r2SCAN gives Sr4Pt2Al3 (C2/m) an average Bader volume of Sr of 24.0 Å^3, an average Bader volume of Pt of 38.5 Å^3 and an average Bader volume of Al of 25.9 Å^3.
r2SCAN predicts that Yb2Pd3Ge5 (Ibam) has an average Bader volume of Yb of 16.5 Å^3, an average Bader volume of Pd of 19.9 Å^3 and an average Bader volume of Ge of 18.5 Å^3.
r2SCAN predicts that Ca3Y3Ni4 (Amm2) has an average Bader volume of Ca of 16.3 Å^3, an average Bader volume of Y of 21.6 Å^3 and an average Bader volume of Ni of 28.8 Å^3.
r²SCAN+U gives CuAtO3(OH) (Pnma) an average Bader volume of Cu of 9.8 Å^3, an average Bader volume of At of 16.3 Å^3, an average Bader volume of O of 13.9 Å^3 and an average Bader volume of H of 1.6 Å^3.
r2SCAN predicts that wadeite-type Rb2SnSi3O9 has an average Bader volume of Rb of 25.1 Å^3, an average Bader volume of Sn of 9.4 Å^3, an average Bader volume of Si of 2.8 Å^3 and an average Bader volume of O of 16.2 Å^3.
r²SCAN+U+rVV10 predicts that MnFeBr6 (C2/c) has an average Bader volume of Mn of 10.7 Å^3, an average Bader volume of Fe of 10.3 Å^3 and an average Bader volume of Br of 33.4 Å^3.
r²SCAN+U predicts that CrF3 (P4/mbm) has an average Bader volume of Cr of 7.4 Å^3 and an average Bader volume of F of 14.2 Å^3.
r²SCAN+rVV10 gives C14H17NO (P-1) an average Bader volume of C of 9.7 Å^3, an average Bader volume of H of 6.2 Å^3, an average Bader volume of O of 15.3 Å^3 and an average Bader volume of N of 13.2 Å^3.
r2SCAN gives MgIr3B (P-62m) an average Bader volume of Mg of 5.4 Å^3, an average Bader volume of Ir of 18.5 Å^3 and an average Bader volume of B of 6.1 Å^3.
r2SCAN gives CsLaW2O8 (C2/c) an average Bader volume of Cs of 30.2 Å^3, an average Bader volume of La of 18.2 Å^3, an average Bader volume of W of 9.3 Å^3 and an average Bader volume of O of 13.8 Å^3.
r2SCAN gives Hf2RhIr (Cmcm) an average Bader volume of Hf of 12.9 Å^3, an average Bader volume of Rh of 20.4 Å^3 and an average Bader volume of Ir of 24.8 Å^3.
r²SCAN+rVV10 predicts that Ra2GaGeN (P21/m) has an average Bader volume of Ra of 32.8 Å^3, an average Bader volume of Ga of 20.2 Å^3, an average Bader volume of Ge of 38.1 Å^3 and an average Bader volume of N of 18.9 Å^3.
r²SCAN+U gives ilmenite-type NaMnCl3 an average Bader volume of Na of 9.4 Å^3, an average Bader volume of Mn of 11.5 Å^3 and an average Bader volume of Cl of 31.8 Å^3.
r2SCAN gives Zr3Rh5 (Cmmm) an average Bader volume of Zr of 12.5 Å^3 and an average Bader volume of Rh of 18.8 Å^3.
r2SCAN gives ZnVTeO6 (C2/c) an average Bader volume of Zn of 9.4 Å^3, an average Bader volume of V of 6.8 Å^3, an average Bader volume of Te of 8.5 Å^3 and an average Bader volume of O of 12.4 Å^3.
r²SCAN+rVV10 gives Cs2Ti2S9 (R3) an average Bader volume of Cs of 37.8 Å^3, an average Bader volume of Ti of 8.9 Å^3 and an average Bader volume of S of 27.9 Å^3.
r2SCAN predicts that Na2Hg(SO4)2 (C2/c) has an average Bader volume of Na of 8.9 Å^3, an average Bader volume of Hg of 17.5 Å^3, an average Bader volume of S of 3.5 Å^3 and an average Bader volume of O of 15.5 Å^3.
r2SCAN predicts that Pd3GeBi2 (Cmc21) has an average Bader volume of Pd of 18.7 Å^3, an average Bader volume of Ge of 15.8 Å^3 and an average Bader volume of Bi of 25.0 Å^3.
r2SCAN gives Y2TaNbGe2 (P-4m2) an average Bader volume of Y of 17.4 Å^3, an average Bader volume of Ta of 18.9 Å^3, an average Bader volume of Nb of 17.6 Å^3 and an average Bader volume of Ge of 27.9 Å^3.
r2SCAN predicts that MgHfNi2 (P4/mmm) has an average Bader volume of Mg of 6.0 Å^3, an average Bader volume of Hf of 13.6 Å^3 and an average Bader volume of Ni of 20.6 Å^3.
r2SCAN gives AgCrTiSe4 (Ima2) an average Bader volume of Ag of 22.5 Å^3, an average Bader volume of Cr of 11.1 Å^3, an average Bader volume of Ti of 10.0 Å^3 and an average Bader volume of Se of 28.3 Å^3.
r2SCAN gives Sr2Rh4GeBi3 (P-4m2) an average Bader volume of Sr of 19.2 Å^3, an average Bader volume of Rh of 22.8 Å^3, an average Bader volume of Ge of 20.2 Å^3 and an average Bader volume of Bi of 25.9 Å^3.
r2SCAN predicts that Bi2O3(SeO4) (P1) has an average Bader volume of Bi of 17.5 Å^3, an average Bader volume of Se of 8.2 Å^3 and an average Bader volume of O of 14.6 Å^3.
r²SCAN+rVV10 gives C2H3ClOS (Pnma) an average Bader volume of C of 8.6 Å^3, an average Bader volume of H of 6.2 Å^3, an average Bader volume of O of 17.1 Å^3, an average Bader volume of S of 25.2 Å^3 and an average Bader volume of Cl of 29.5 Å^3.
r²SCAN+rVV10 gives BAsO3 (P-1) an average Bader volume of B of 1.5 Å^3, an average Bader volume of As of 16.3 Å^3 and an average Bader volume of O of 14.7 Å^3.
r2SCAN gives Ti6Fe5Ir (Cmmm) an average Bader volume of Ti of 9.7 Å^3, an average Bader volume of Fe of 16.1 Å^3 and an average Bader volume of Ir of 22.8 Å^3.
r²SCAN+rVV10 predicts that C8H6O4 (P-1) has an average Bader volume of C of 8.6 Å^3, an average Bader volume of H of 5.2 Å^3 and an average Bader volume of O of 15.3 Å^3.
r2SCAN gives K2Cd3F8 (C2/m) an average Bader volume of K of 20.2 Å^3, an average Bader volume of Cd of 14.9 Å^3 and an average Bader volume of F of 16.9 Å^3.
r²SCAN+rVV10 predicts that Ta3WTe2S6 (Imm2) has an average Bader volume of Ta of 13.4 Å^3, an average Bader volume of W of 13.8 Å^3, an average Bader volume of Te of 30.3 Å^3 and an average Bader volume of S of 23.4 Å^3.
r²SCAN+rVV10 predicts that RbNaAg2Cl4 (I222) has an average Bader volume of Rb of 26.0 Å^3, an average Bader volume of Na of 9.8 Å^3, an average Bader volume of Ag of 22.6 Å^3 and an average Bader volume of Cl of 31.7 Å^3.
r²SCAN+U+rVV10 predicts that CsWBr6 (R3m) has an average Bader volume of Cs of 35.7 Å^3, an average Bader volume of W of 13.2 Å^3 and an average Bader volume of Br of 37.0 Å^3.
r2SCAN predicts that YbCdGe (P-62m) has an average Bader volume of Yb of 17.5 Å^3, an average Bader volume of Cd of 22.2 Å^3 and an average Bader volume of Ge of 27.0 Å^3.